Calculations on initially bare Al(110), after adsorbing 4.4 Cl per nm² (0.90 nm² cell) with r2SCAN+rVV10 (remark: from a provisional projection) yield a mean ICOHP per Cl–Al bond, added Cl with 2 Al neighbours of -4.01 eV and a ⟨ICOBI⟩(Cl–Al), added Cl, CN_Al = 2 of 0.50.

With r2SCAN+rVV10, we obtain for AlN(10-10), with one NH2 on each top Al and one H on each top N, after replacing 1.1 NH2 per nm² by Cl (surface unit cell of 0.93 nm²) (remark: from a provisional projection) a mean ICOHP per Cl–Al bond, added Cl with 1 Al neighbours of -6.61 eV and a ⟨ICOBI⟩(Cl–Al), added Cl, CN_Al = 1 of 0.75.

Calculations on the surface obtained by adsorbing 5.4 HCl per nm² on bare a-Al$_2$O$_3$ (surface unit cell of 1.11 nm²) with r2SCAN+rVV10 (remark: a rebuilt layer, which a real surface needn't reach; from a provisional projection; one patch of a glass that a learned potential made) yield a mean ICOHP per Cl–Al bond, added Cl with 1 Al neighbours of -6.84 eV and a ⟨ICOBI⟩(Cl–Al), added Cl, CN_Al = 1 of 0.79.